First-principles data

According to transition-state theory on r2SCAN+rVV10, the reaction [C8H18O3P]* + Mo(CO)6 → [C8H18O3P]Mo(CO)5* + CO at a full inhibitor layer of octylphosphonic acid (bound by OctPO3H2 + OH* → PC8H18O3* + H2O; 4.1 per nm²) on amorphous SiO2 with 4.1 OH per nm² (1.45 nm² cell, gas at 10 Pa) (remark: not checked against measurements; a higher saddle may lie on the way; one patch of a glass that a learned potential made; the slab has a lower form; with estimated vibrations) has a log10 of the site-normalised net rate (s⁻¹) at 150 °C, parallel reactions not considered of -32.8, a log10 of the site-normalised net rate (s⁻¹) at 250 °C, parallel reactions not considered of -26.6 and a log10 of the site-normalised net rate (s⁻¹) at 350 °C, parallel reactions not considered of -22.4. According to transition-state theory on r2SCAN+rVV10, the reaction MoF6 → MoF5* + F* on surface-hydroxylated (-111)-oriented monoclinic HfO2 carrying 2.3 terminally bound and 2.3 bridged OH per nm² (1.31 nm² cell, gas at 10 Pa) (remark: this method missed its lab check on sticking probabilities; a higher saddle may lie on the way; an unconfirmed saddle; from a constrained structure, not a true saddle; includes a rearrangement of the surface; other bonds change too; the adsorbed and transition states count from slightly different forms of the surface; the adsorbed molecule has a nearly broken bond; the product can fall back, so it assumes a further step that takes 1 s) has a log10 of the site-normalised net rate (s⁻¹) at 150 °C, parallel reactions not considered of -2.9, a log10 of the site-normalised net rate (s⁻¹) at 250 °C, parallel reactions not considered of -1.8, a log10 of the site-normalised net rate (s⁻¹) at 350 °C, parallel reactions not considered of -1.2 and a log10 of the site-normalised net rate (s⁻¹) at 450 °C, parallel reactions not considered of -0.7. According to transition-state theory on rev-vdW-DF2//r2SCAN+rVV10, the reaction SiH2I2 → SiH2I* + I* at a full inhibitor layer of aniline (bound by aniline → C6H6N* + ½ H2; 2.7 per nm²), less one molecule per cell, on bare W(110) surface (1.48 nm² cell, gas at 10 Pa) (remark: not checked against measurements; an upper limit; its electronic state is in doubt; with estimated vibrations) has a log10 of the site-normalised net rate (s⁻¹) at 250 °C, parallel reactions not considered of 4.1, a log10 of the site-normalised net rate (s⁻¹) at 400 °C, parallel reactions not considered of 4.1 and a log10 of the site-normalised net rate (s⁻¹) at 550 °C, parallel reactions not considered of 4.0.